## Mn₂NiPd₉Ga₂ (Cm), distant dopant pair
DFT (r2SCAN) results
shortest Ni–Ni distance: 4.797 Å

## Y₂NiPd₇P₄ (P-1), close dopant pair
DFT (r2SCAN) results
shortest Ni–Ni distance: 2.748 Å